Calculated properties

HSE06 hybrid DFT gives MnBiSbO6 (P-31c) a largest unsigned sphere-projected magnetic moment among manganese sites of 2.65 μB.

r2SCAN+U+rVV10 gives RhNiRbCl6 (P312) a magnetic moment of 0.22 μB/atom.

r2SCAN meta-GGA predicts that Y10Si17 (Imm2) has a formation energy of -0.71 eV atom⁻¹.

HSE06 hybrid DFT gives C15H12O5 (P-1) a calculated electronic band gap of 3.24 eV.

r2SCAN meta-GGA predicts that ZrZnIn (P63/mmc) has a wavelength of the dip in reflectivity of 480 nm and a reflectance R(λ_dip) of 42 %.

HSE06 hybrid DFT predicts that Pu3ScBa4O12 (Im-3m) has a calculated band gap in one spin channel of 5.61 eV.

r2SCAN meta-GGA predicts that FeW3B3 (Cmcm) has a local magnetic moment on Fe of 1.58 μB.

r2SCAN meta-GGA gives Sn3Mg2O8 (C2/m) an elastic constant C44 of 73.5 GPa, an elastic constant C55 of 57.5 GPa, an elastic constant C66 of 23.1 GPa, an elastic constant C15 of 20.6 GPa, an elastic constant C25 of -7.9 GPa and an elastic constant C35 of -21.4 GPa.

r2SCAN meta-GGA predicts that Sr2Au7Sn (P-4m2) has a bare conduction-electron plasma energy E_p of 4.34 eV, a lowest bare plasma energy over all polarisations of 3.39 eV, a Q_LSP (−ε′/ε″) at 633 nm of 0.59, a solar energy absorption of an opaque layer of 34 %, a visible light transmission (VLT) through a 10 nm film of 40 % and a hyperbolic spectral bandwidth Δ(ħω) of 0.00 eV.

r2SCAN meta-GGA predicts that Ca6PN2 (C2/m) has a modulus of rigidity of 29.7 GPa, an E of 73.4 GPa, a Poisson's ratio (μ) of 0.24, a mass per unit volume of 2.26 g/cc, a bulk modulus −V(∂P/∂V) of 46.1 GPa and a universal elastic anisotropy index of 0.80.

r2SCAN meta-GGA gives CoGeS (P21) a modulus of rigidity of 105 GPa, an E of 251 GPa, a Poisson's ratio (μ) of 0.20, a mass per unit volume of 6.33 g/cc, a bulk modulus −V(∂P/∂V) of 137 GPa and a universal elastic anisotropy index of 0.32.

r2SCAN meta-GGA predicts that In4AuPt3Sr2 (P-4m2) has a formation energy of -0.75 eV atom⁻¹.

r2SCAN meta-GGA predicts that Ag3Y (I4/mmm) has a shortest Ag–Ag distance of 3.02 Å and a d_NN(Y–Ag) of 3.02 Å.

r2SCAN meta-GGA gives ZnCo8Nb3 (R3m) a magnetisation μ_0M of 0.95 T and a spin polarization at E_F of -28 %.

r2SCAN meta-GGA gives Pa9O2N14 (P-3) a reflectance at a wavelength of 450 nm of 39 %, a reflectance at a wavelength of 550 nm of 33 %, a reflectance at a wavelength of 633 nm of 29 % and a reflectance at a wavelength of 650 nm of 29 %.

r2SCAN+rVV10 predicts that C8H12I2N4Se2 (P-1) has a 4p orbital population per Se atom (occupied states) of 3.9, a VBM-referenced center of mass of the occupied Se 4p partial DOS of -2.68 eV, a 5p orbital population per I atom (occupied states) of 5.6 and a VBM-referenced center of mass of the occupied I 5p partial DOS of -0.54 eV.